First-principles data

DFT (PBE) predicts that a neutral vacancy on the Te sublattice (next to 3 Ge and 3 Te) in rhombohedral GST124 (GeSb2Te4) [R-3m, No. 166] (28-atom supercell) has a density of states within about 0.4 eV of the Fermi energy of 0.491 states/eV per atom. DFT (r2SCAN) predicts that a neutral Kr interstitial defect in monoclinic C4 Ge1 Si3 Sn2 [Cm, No. 8] (30-atom supercell, referenced to the pure elements) has an E_form of 6.8 eV.